DFT results

Compound  Functional  Remark  Result
Cl on O's site in amorphous Ga-Zn oxide (Ga:Zn = 5:1)  r2SCAN meta-GGA  a learned potential made the glass; not checked against measurements; the sites that gave a value needn't be typical  standard deviation over sites of the reaction energy for filling the O vacancy from ½Cl2 (charge +2 when empty, +1 when filled, Fermi level at the CBM) 0.66 eV
F on O's site in amorphous Ga-Zn oxide (Ga:Zn = 2:1)  r2SCAN meta-GGA  a learned potential made the glass; not checked against measurements  standard deviation over sites of the reaction energy for filling the O vacancy from ½F2 (charge 0 when empty, +1 when filled, Fermi level at the CBM) 0.42 eV; standard deviation over sites of the reaction energy for filling the O vacancy from ½F2 (charge +2 when empty, +1 when filled, Fermi level at the CBM) 0.47 eV